DFT results

1T-NbSe2 in P-3m1, yttrium replacing niobium, 1/9 substitution
functional: rVV10
density of states within about 0.4 eV of the Fermi energy: 0.573 states/eV per atom

SrPtTeO6 in P312, (11-20) surface, 5.2 Å film
functional: HISS
remark: doubtful: it includes the strain energy of another functional's geometry
surface energy per unit area: 1.54 J/m2

ScZrF6 in Fm-3m, lutetium replacing zirconium, 1/4 substitution
functional: MS-PBEl
density of states within about 0.4 eV of the Fermi energy: 0.559 states/eV per atom

RuRhPtAl3 in Amm2, (010) surface, 6.2 Å film
functional: DFT-LDA
remark: doubtful: it includes the strain energy of another functional's geometry
surface energy per unit area: 2.45 J/m2

RhCo6Ni in P4/mmm
functional: PET-OMat-S (machine-learned potential)
cell volume per atom: 11.4 A^3/atom

Ag4Hg3Sn2Se9 in P1, copper replacing mercury (site 1 of 3), 1/6 substitution
functional: HSE
calculated occupied-unoccupied gap: 0.000 eV

MgAg2GeO4 in I-4
functional: r²SCAN
remark: doubtful: the cell is unstable against strain in DFT
incompressibility: 104 GPa

GaAl2N3(010) surface in Cc, d_slab = 4.7 Å
functional: r2SCAN+rVV10+SOC
remark: doubtful: it includes the strain energy of another functional's geometry
surface energy per unit area: 2.57 J/m2

ScCu4Ga3O8 in P2/m, Cd substituting for Ga (site 3 of 3), 1 in 6
functional: GGA-PBEsol
net magnetic moment of the simulation cell (spin only): 1 μB
max. atomic spin moment m_s: 0.098 μB

Fe2ZnAl in I-4m2
functional: PET-OMat-S (machine-learned potential)
lowest optical-branch frequency at the BZ center (negative for an imaginary mode): 160.6 cm⁻¹

YFeB in P4/nmm
functional: PBEsol+DMFT
highest long-lived on-site d-electron moment in the paramagnetic (PM) phase: 0.455 μB
largest instantaneous d-electron local moment: 1.765 μB

LiSrZnF6 in P312
functional: GGA-PBEsol
cell volume per atom: 13.3 A^3/atom